Computed values

Q: What does HSE06+D3(BJ) give for ordered Zr₀.₅Ti₀.₅SeS₂ in Pm?
A: The ΔHf is -1.3 eV per atom.